amorphous In-Zn-O with In:Zn = 1:2, Zn atom (neighbours O at 1.94, 1.94 and 1.98 Å; H at 1.81 Å; nearest metal Zn at 2.73 Å; 1.81 Å from the defect) at an O vacancy holding one H (charge +1; as H on metal; the missing O was bonded to 4 Zn; nearest metals Zn at 1.9 Å, Zn at 1.9 Å, Zn at 2.0 Å, Zn at 2.5 Å and Zn at 3.5 Å) by r²SCAN (remark: not checked against measurements; a learned potential made the glass; without the cell's charged background, about 0.2 eV higher per unit of positive charge; with the core hole its sign may differ) → Zn 1s binding energy shift without final-state effects, relative to the Zn average in the defect-free film 0.83 eV, initial-state chemical shift of the Zn 1s XPS binding energy from the same atom's defect-free value 0.91 eV
amorphous In-Zn-O with In:Zn = 1:3, Zn atom (bonded to 4 O; 3.78 Å from the defect) at an O vacancy with one H 3.4 Å away (charge -1; as H on metal; the missing O was bonded to 4 Zn; the metals nearest to the vacant site are In at 1.8 Å, Zn at 1.9 Å, Zn at 1.9 Å, Zn at 2.7 Å and Zn at 3.1 Å) by r²SCAN (remark: not checked against measurements; a learned potential made the glass; it may ionize in a larger cell; metals trap two of the electrons, and in HSE06 such forms are almost never as stable as charge +1; without the cell's charged background, about 0.2 eV higher per unit of positive charge; with the core hole its sign may differ) → Zn 1s binding energy shift without final-state effects, relative to the Zn average in the defect-free film 0.04 eV, initial-state chemical shift of the Zn 1s XPS binding energy from the same atom's defect-free value 0.02 eV